Calculated properties

compound & system & functional & remark & result \\
\hline
CH$_{2}$CH$_{2}$OH on CH$_{2}$CHCH$_{2}$/Rh(111) at a precoverage of 3.0 CH$_{2}$CHCH$_{2}$/nm² & 1.01 nm² cell & r2SCAN+rVV10//rev-vdW-DF2 & the same calculation in rev-vdW-DF2 missed its lab check on clean surfaces; the slab's lower magnetic state isn't used & E$_{form}$ (ref. CH$_{4}$(g), H$_{2}$O(g), H$_{2}$(g)) 1.80 eV; change in E$_{ads}$ with respect to the pristine surface (positive = less strongly bound) 0.42 eV \\
HCO on Cp-precovered Ir(211) (1.6 Cp/nm²) & 1.82 nm² cell & r2SCAN+rVV10//rev-vdW-DF2 & the same calculation in rev-vdW-DF2 missed its lab check on clean surfaces & E$_{form}$ (ref. CH$_{4}$(g), H$_{2}$O(g), H$_{2}$(g)) 0.75 eV \\
vacant O site in amorphous Sn–Zn oxide (Sn:Zn = 2:1) & mean over sites, Fermi level at the conduction band minimum, against ½O2 & HISS & a learned potential made the glass; not checked against measurements & formation energy of the defect in the +2 charge state 3.44 eV \\
near-interface O vacancy in polar-face SiO$_{2}$/4H-SiC interface model 3 & 4.4 Å into the amorphous SiO2 from interface 2, the C face, (000-1), of 4H-SiC against SiO2, at a site bonded to 2 Si, Fermi level at the VBM of 4H-SiC, against O2 molecules & hybrid DFT (HSE06) & one site in one model; not checked against measurements & formation energy, charge state +2 6.14 eV; formation energy, charge state +1 6.72 eV; formation energy, charge state 0 5.24 eV \\
(O$_{2}$)_i in amorphous In–Ga–Zn–O (In:Ga:Zn = 5:1:6) & at a site beside a void where it rests at charge 0 as a triplet O2 molecule, with O bonded to no metal, and O bonded to Zn at 2.32 Å, Fermi level at the conduction band minimum, against O2 gas & hybrid DFT (HSE06) & a learned potential made the glass; not checked against measurements, and a related check on crystals missed; without dispersion; one site in one model; includes a lasting rearrangement of the glass & formation energy of the defect in the -2 charge state 0.18 eV \\
MeCp-precovered Ru(0001) (1.9 ligands/nm²) with adsorbed NH$_{2}$ & 1.59 nm² cell & optB88-vdW//rev-vdW-DF2 & the same calculation in rev-vdW-DF2 missed its lab check on clean surfaces & energy of formation from NH$_{3}$(g) and H$_{2}$(g) -0.57 eV \\
SiClOCH(CH$_{3}$)$_{2}$ on Si/Ti-terminated Ti$_{5}$Si$_{3}$(0001) & - & rev-vdW-DF2 & this method missed its lab check; the program warned about an electronic state & formation energy w.r.t. CH$_{4}$(g), H$_{2}$O(g), SiH$_{4}$(g), HCl(g) and H$_{2}$(g) -1.89 eV \\
HfNBr3 adsorbed on Hf/N-terminated HfN(100) & - & RPBE//rev-vdW-DF2 & the same calculation in rev-vdW-DF2 missed its lab check & ΔE$_{form}$ (ref. Hf(s), HBr(g), NH$_{3}$(g), H$_{2}$(g)) -6.80 eV \\
Al(C2H5) adsorbed on Al/Ru-terminated RuAl(110) & - & r2SCAN+rVV10//rev-vdW-DF2 & the same calculation in rev-vdW-DF2 missed its lab check; the slab's lower magnetic state isn't used & formation energy E$_{f}$ with respect to solid aluminum and gaseous CH$_{4}$ and H$_{2}$ -0.18 eV \\
Si(CH3)2 adsorbed on Al/Cu-terminated η2-CuAl(001) (axes b < c < a) & - & optB88-vdW//rev-vdW-DF2 & the same calculation in rev-vdW-DF2 missed its lab check & E$_{form}$ (ref. CH$_{4}$(g), SiH$_{4}$(g), H$_{2}$(g)) -0.02 eV \\
AlH3I adsorbed on Al/Cu-terminated θ-CuAl2(101) & - & r2SCAN+rVV10//rev-vdW-DF2 & the same calculation in rev-vdW-DF2 missed its lab check & formation energy E$_{f}$ with respect to solid aluminum and gaseous HI and H$_{2}$ -1.88 eV \\
ZrF$_{2}$ on aluminum-terminated D0₂₃-structured ZrAl$_{3}$(110) & - & r2SCAN+rVV10//rev-vdW-DF2 & the same calculation in rev-vdW-DF2 missed its lab check & formation energy E$_{f}$ with respect to solid zirconium and gaseous HF and H$_{2}$ -4.42 eV \\